Crystal  Space group  System  Method  Remark  ¹⁴N nuclear quadrupole coupling constant [MHz]  Spin density integrated over the atom's Voronoi cell [electrons]
wurtzite AlN  P6₃mc  tungsten atom occupying an aluminum lattice site, charge -1, spin 2, about Cs symmetry, nucleus: N with 3 Al at 1.84 to 1.85 Å and 1 W at 2.03 Å, 2.03 Å from the atom with the most spin  r²SCAN on HSE06 geometries  sensitive to the k-mesh  0.67  0.176